- system of one Cl atom and a single unsupported 1H-MoS<sub>2</sub> sheet without defects: transition-state theory on RPBE-D3(0) on r²SCAN+rVV10 geometries (remark: not checked against measurements; bonds of the sheet break open; new bonds form within the sheet; the atom probably desorbs more easily than it passes; rough, by a factor of ten or more; no tunnelling) log₁₀(k/s⁻¹) for through-sheet barrier crossing from the landing site at 25 °C -124.9, log₁₀(k/s⁻¹) for through-sheet barrier crossing from the landing site at 400 °C -49.1
- one HF molecule on free-standing graphene containing a divacancy with 4 N atoms substituted at its rim: transition-state theory on rev-vdW-DF2 on r²SCAN+rVV10 geometries (remark: not checked against measurements; rough, by a factor of ten or more; no tunnelling) per-pore rate of crossing the membrane barrier as log₁₀(r/s⁻¹), from the free gas at 25 °C and 1 bar -44.6, per-pore rate of crossing the membrane barrier as log₁₀(r/s⁻¹), from the free gas at 400 °C and 1 bar -17.2